{"formula": "La2ICl2", "sg": "C2/m, No. 12", "xc": "HSE", "calculated band gap Eg [eV]": 0.7}
{"formula": "TlPt2Se3", "sg": "P-3m1, No. 164", "xc": "HSE06+D3", "calculated band gap Eg [eV]": 0.0}
{"formula": "CaAl3GeS5", "sg": "P-3m1, No. 164", "case": "start: HSE06", "xc": "GW (G₀W₀@HSE06)", "calculated band gap Eg [eV]": 1.7}
{"formula": "ZrTi2N3I3", "sg": "P2_1/m, No. 11", "xc": "HSE", "calculated band gap Eg [eV]": 1.1}
{"formula": "K2Mn3S4", "sg": "P2/c", "xc": "r²SCAN+rVV10", "calculated band gap Eg [eV]": 2.1}
{"formula": "pyrochlore thallium niobate", "xc": "HSE", "calculated band gap Eg [eV]": 1.1}
{"formula": "BiAu3I6", "sg": "P-31m, No. 162", "xc": "r²SCAN+rVV10", "calculated band gap Eg [eV]": 1.2}
{"formula": "KAgAu2Se2", "sg": "P2/c", "xc": "HSE", "calculated band gap Eg [eV]": 2.2}